Computed values

PBEsol+D3(BJ) gives the neutral As vacancy (site 5 of 5) in Ga4Al2PAs5 in Pm, #6 (24-atom simulation cell) (remark: doubtful: the moment doesn't fit the electron count, so bands are partly filled on this k-mesh) a net spin magnetization integrated over the cell of 0.712 μ_B and a largest atomic spin magnetic moment of 0.159 μ_B.
GGA-PBEsol gives Zn13Fe2S6Se9 in P1 (close pair) a net spin magnetization integrated over the cell of 8 μ_B and a largest atomic spin magnetic moment of 3.211 μ_B.
r²SCAN gives an Al substitutional on Ge in Zr2TiGeO8 in P2, #3 (site fraction 1/4) a net spin magnetization integrated over the cell of 1 μ_B and a largest atomic spin magnetic moment of 0.378 μ_B.
LDA predicts that a Pt substitutional on Si (site 1 of 2) in SiO2 in P212121, #19 (Pt doping level: 12.5%) has a net spin magnetization integrated over the cell of 2 μ_B and a largest atomic spin magnetic moment of 0.641 μ_B.
HISS predicts that a neutral Li interstitial in NbVI6 in P-31m (24-atom cell) has a net spin magnetization integrated over the cell of 11 μ_B and a largest atomic spin magnetic moment of 2.685 μ_B.
MS1 gives a neutral H interstitial defect in CrI3 in P-31m, #162 (24-atom simulation cell) a net spin magnetization integrated over the cell of 19 μ_B and a largest atomic spin magnetic moment of 3.274 μ_B.
B3PW91 gives a Ta substitutional on Sn in SnSb2Te4 in R-3m, #166 (site fraction 1/4) a net spin magnetization integrated over the cell of 3 μ_B and a largest atomic spin magnetic moment of 1.636 μ_B.
r²SCAN predicts that the neutral La vacancy (6-fold site) in La2CN3Cl in Cmmm, #65 (28-atom simulation cell) has a net spin magnetization integrated over the cell of 1 μ_B and a largest atomic spin magnetic moment of 0.192 μ_B.
BLYP predicts that a Si substitutional on Al in AgAlSe2 in P42/m, #84 (site fraction 1/8) has a net spin magnetization integrated over the cell of 0.996 μ_B and a largest atomic spin magnetic moment of 0.170 μ_B.
GGA-PBEsol predicts that Pb substituting for Na (site 1 of 2) in Na2LiTlCl6 in R3 (1 in 6) has a net spin magnetization integrated over the cell of 1 μ_B and a largest atomic spin magnetic moment of 0.284 μ_B.
TASK predicts that a S substitutional on Br (site 2 of 3) in a sheet of AuAlClBr3 (site fraction 1/18) has a net spin magnetization integrated over the cell of 1 μ_B and a largest atomic spin magnetic moment of 0.384 μ_B.
GGA-PBEsol predicts that a Zr substitutional on Ca (6-fold site) in Ca4IrO6 in R-3c, #167 (site fraction 1/16) has a net spin magnetization integrated over the cell of 1.999 μ_B and a largest atomic spin magnetic moment of 0.450 μ_B.
r²SCAN gives a neutral Ag self-interstitial in KAgCl3 in C2/c, #15 (30-atom simulation cell) (remark: doubtful) a net spin magnetization integrated over the cell of 1 μ_B.
r²SCAN gives a Te substitutional on Cu in 3R beta-CuCNS (site fraction 1/8) a net spin magnetization integrated over the cell of 1 μ_B.
r2SCAN+D3(BJ) gives a Ti substitutional on Bi (3-fold site) in pilsenite (Bi4Te3) (site fraction 1/16) (remark: doubtful: the moment doesn't fit the electron count, so bands are partly filled on this k-mesh) a net spin magnetization integrated over the cell of 0.878 μ_B and a largest atomic spin magnetic moment of 0.818 μ_B.
r2SCAN+rVV10 predicts that a Pb substitutional on Al in AlVO4 in F-43m, #216 (site fraction 1/8) has a net spin magnetization integrated over the cell of 1 μ_B and a largest atomic spin magnetic moment of 0.150 μ_B.